DFT results

Nd2MnReSn2 (P-4m2), at 4.5 GPa by PBEsol (remark: doubtful) => density of states within about 0.2 eV of the Fermi energy 2.368 states/eV per atom, spin polarization near the Fermi level 67.09 %, maximum local spin moment 3.076 Bohr magnetons